Simulation summary

compound & system & functional & remark & equilibrium charge state (E$_F$ at the VBM of bixbyite-phase In$_2$O$_3$) [e] \\
\hline
vacant O site with nitrogen introduced, located close to where amorphous Al$_2$O$_3$ meets the (001) face of bixbyite In$_2$O$_3$ & z = 5.2 Å into amorphous Al$_2$O$_3$, with z = 0 at interface 1 & HSE & one site in one model; shallow levels aren't counted; the passivant doesn't stay bonded at the defect; the defect moves or rebonds away from this site; includes a wider rearrangement of the stack; a more oxidized form may be more stable; its depth differs with its charge & 5 \\